First-principles data

## rhombohedral Sc2Mn3Ir (R-3m, No. 166)
hybrid DFT (HSE06) results
remark: doubtful: it relaxed to a cell whose proportions differ from the given one's by over 8%
net moment: 1.85 μB per atom